Q: What does r2SCAN give for Ca2Ag4InSn3 (P-4m2)?
A: The interband ε2 (3 eV) is 12 and the interband ε2 (5 eV) is 5.3.

Task: estimate the r2SCAN result for ZnLa2Si (Fm-3m, cubic).
Answer: interband ε2 (0.5 eV) 15, interband ε2 (0.75 eV) 37, interband ε2 (1 eV) 29, interband ε2 (1.25 eV) 51, interband ε2 (1.5 eV) 24 and interband ε2 (2 eV) 19

Q: What does r²SCAN+rVV10 give for OsHgO4 (C2/c, monoclinic)?
A: The interband ε2 (0.5 eV) is 25, the interband ε2 (0.75 eV) is 17, the interband ε2 (1 eV) is 11, the interband ε2 (1.25 eV) is 4.0, the interband ε2 (1.5 eV) is 1.8 and the interband ε2 (2 eV) is 0.81.

Q: What does r2SCAN give for Zr4CP2N (P-3m1, trigonal)?
A: The interband ε2 (3 eV) is 12 and the interband ε2 (5 eV) is 8.8.